Relaxed structures from a DFT study of the gas-phase protolysis MgCp2 + HCl → MgCpCl + CpH

They can include metastable forms and fragments. Learned potentials proposed many of the starting structures.

The products' complex (10 C, 1 Cl, 11 H and 1 Mg atoms, singlet), relaxed in ωB97X-D3(BJ):
23
pbc="F F F"
Mg -0.046 -0.328 -0.929
C -2.353 -0.579 -0.711
H -2.813 -1.211 0.05
C -1.986 -0.988 -2.026
H -2.086 -1.993 -2.436
C -1.47 0.142 -2.709
H -1.093 0.153 -3.732
C -1.512 1.252 -1.82
H -1.207 2.274 -2.056
C -2.07 0.808 -0.59
H -2.262 1.429 0.286
C 0.252 -0.127 1.761
H -0.829 -0.215 1.895
C 1.24 -1.104 2.244
H 0.991 -2.05 2.728
C 2.477 -0.64 1.967
H 3.419 -1.15 2.174
C 2.383 0.688 1.279
H 2.862 1.493 1.867
C 0.9 0.917 1.175
H 0.438 1.833 0.796
Cl 1.885 -1.269 -1.506
H 2.882 0.666 0.294
